[r2SCAN ΔSCF on r2SCAN+rVV10 geometries] bare m-ZrO2(-111) surface, surface Zr atom (bonded to 6 O, and to C of the adsorbate; 0.9 Å below the adsorbate-free surface's top heavy atom) beside intact adsorbed ZnEt2, coverage 0.75 per nm² (remark: its lab check passed, but had no case like this; its calibration, in a metal, may not carry over; less sure for a transition metal in a compound): binding energy E_b of the zirconium 3d5/2 level with respect to the vacuum level of the surface without adsorbates (calibrated to one measured line) = 186.70 eV